Formula, Case, Functional, Remark, Result
hydrolytic cleavage of the Si-O bond in aqueous Si(CH3)(OH)2-OSiH3 (a cluster representing a low-k OSG dielectric), associative reaction in pure water with 6 more waters included explicitly, B3LYP-D4/C-PCM, this method missed its lab check, rise in G at 25 °C evaluated between the same two points as the ωB97M-V barrier 97.6 kJ mol⁻¹
reaction Si3H8* → SiH3SiHSiH3* + H* on Si-terminated PtSi(011) (axes b < a < c) precovered with 15.8 Si per nm², 1.58 nm² surface supercell, rev-vdW-DF2, the surface itself rearranges; the search may have missed a lower arrangement of the layer, "breaking Si-H bond distance at the TS 1.74 Å; magnitude of the imaginary frequency at the transition state in the rigid-slab approximation 146 cm-1; net QTAIM charge on the adsorbate in the transition state -0.29 e; ZPE correction to Ea,fwd -0.07 eV"
amorphous SiO2 on an amorphous InGaZnO4 substrate (structural model 2), "O atom (bonded to 1 H at 0.97 Å, 1 Si at 1.69 Å and 1 In at 2.25 Å; bonded to the added H; 0.8 Å into the amorphous SiO2 from the interface) at N on O's site with added H (charge +5; spin moment 1 μB; 0.9 Å into the amorphous InGaZnO4 from the interface) in a stack", HSE06 ΔSCF, atoms' shifts narrowly missed their lab check; one small model of the interface; the mean of any spin-split line; includes a wider rearrangement of the stack; an unsure alignment; atoms move off their sites; includes this model's interface dipole, "O 1s BE shift (reference: mean peak position inside the amorphous InGaZnO4, defect absent) 4.19 eV"
"C replacing O, plus added H, near the interface of an amorphous Al2O3 layer on amorphous InGaZn4O7", "in the amorphous InGaZn4O7, 1.9 Å away from interface 1", r²SCAN, one site in one model; includes a wider rearrangement of the stack; an unsure charge correction; the passivant doesn't stay bonded at the defect; not checked against measurements, "energy required to remove the H atom to a free atom, with the Fermi level at the VBM of amorphous InGaZn4O7 3.67 eV; energy required to remove the H atom to a free atom, with the Fermi level at midgap of amorphous InGaZn4O7 3.01 eV; E_bind of H (isolated-atom reference, positive = stable against loss of the atom), EF at the amorphous InGaZn4O7 CBM 2.35 eV"
"tetragonal HfO2:Ca,W (P42/nmc, 3.12% Ca and 3.12% W relative to all cations)", "zero stress, one Hf30CaWO64 special quasirandom structure (SQS)", r2SCAN+rVV10, -, effective coordination number of calcium 7.6; average bond length lav of Ca 2.338 Å; effective coordination number of hafnium 6.6; average bond length lav of Hf 2.135 Å; effective coordination number of tungsten 4.4; average bond length lav of W 1.847 Å
"layered hexagonal AlN co-doped with 16.7 cat% Ca and 16.7 cat% Zr, held flat", "εxx = εyy = 0% referred to the wurtzite phase's (0001) plane, one SQS realization, Al32Ca8Zr8N48", HSE06 on r2SCAN+rVV10 geometries, not checked against measurements, "valence band offset (this phase's VBM minus the wurtzite film's, aligned on the anions) 0.40 eV; CBM relative to the wurtzite film's CBM (anion-aligned) -0.55 eV"
metal-ferroelectric-metal stack of (001)-oriented P4mm PbTiO3 and Ir(001) electrodes at zero bias, "16 cation planes thick, ending in TiO2 below and PbO above, fcc Ir strained to fit the film, abrupt single-domain model", RPBE on r2SCAN+rVV10 geometries, "not checked against measurements; carriers spilled into the film in r2SCAN+rVV10, so barriers and fields reflect a pinned band edge, not the interface; such voltages were far off in lab checks, mostly with the wrong sign", "built-in voltage Vbi (top minus bottom electron barrier, D = 0) 0.73 V"
uncovered (0001) face of ruthenium, "band of the antisymmetric deformation of CH3 bonded to N (mixed with the umbrella of CH3 bonded to N; the higher in wavenumber of 2 such; 2 modes per cell) at the reacting site before the step SiMe3* → SiMe2* + Me* (earlier: SiMe3(NMe2) dissociates at its bond to NMe2), 1.0 nm² supercell", PBEsol, not checked against measurements, out-of-plane IR intensity per cell 2.2 km/mol
aluminum nitride, "aluminum-site titanium complexed with aluminum-site silicon (TiAl–SiAl), minimum-energy configuration at every charge state", r²SCAN, not checked against measurements, "lowest principal value of the force dipole tensor at defect charge q = +1, Fermi level at the top of the valence band (positive when it dilates the crystal) -1.5 eV; elastic dipole tensor, middle principal component, q = +1, EF at VBM, positive if the defect expands the lattice 1.8 eV; P1 in the +1 charge state for EF = Ev (elastic dipole principal values ordered P1 ≥ P2 ≥ P3, positive for dilatation of the crystal) 4.6 eV"
the aqueous cleavage of the V-O bond of VO(OH)2-OVO(OH)2 (a cluster model of V2O5) by F⁻, "3 further explicit waters, etchant at 1 mol/L, a path on which the metal first binds the new group", LC-ωPBE-D3(BJ)/SMD//B3LYP-D4, "this method missed its lab check; a structure keeps a stray imaginary mode; includes the metal's uptake of water; the metal may hold too few waters; forms with a further bridge, which can be much lower, were left out", ΔGRC relative to isolated reactants (T = 25 °C) 3.8 kJ mol⁻¹
β-gallium(III) oxide, "oxygen-site nitrogen complexed with gallium-site lithium (NO–LiGa), charge 0, spin 1/2, on the O site with 3 Ga at a mean 1.91 Å and the Ga site with 6 O at a mean 2.00 Å, about C1 symmetry, nucleus: Ga with 5 O at 1.94 to 2.03 Å and 1 N at 2.11 Å, 2.11 Å from the atom with the most spin", HSE06, the isotropic part lacks core polarization, A_iso(⁶⁹Ga) -56.4 MHz; ⁶⁹Ga anisotropic hyperfine parameter b (A∥ = a + 2b) 1.22 MHz
"diamond(001) (2×1), H-covered apart from the site", "reaction H(g) + Cl* → HCl(g) (abstraction by a radical) at a surface C atom, neighbouring C site occupied by H, cell area 1.01 nm²", rev-vdW-DF2//r2SCAN+rVV10, r2SCAN+rVV10 missed its lab check on barriers, "activation barrier from the adsorbed state 0.07 eV; ΔE‡ measured from the infinitely separated reactants -0.02 eV; reverse barrier from the adsorbed products 0.82 eV; maximum uphill energy along the full pathway through desorption, from any state to any later one 0.18 eV"